Compound; Symmetry; Case; Functional; Result
I2OSr2; Ibam, orthorhombic; (100) biaxial strain, ε = +1%; DFT (PBEsol); "strain energy 0.761 meV/atom; avg. in-plane stress (+ = tension) 0.395 GPa"
C3NSc5; P6_3mc, hexagonal; sheared by +4.5% between the [0001] and [1-100] axes; MACE-MPA-0 (machine-learned potential); "strain energy 6.776 meV/atom; shearing stress (τ) 3.163 GPa"